Simulation summary

r2SCAN+rVV10 gives Ba₃Sb₂S₇ (space group C2/c) a normalized first moment of the occupied S 3p projected density of states about the VBM of -1.86 eV.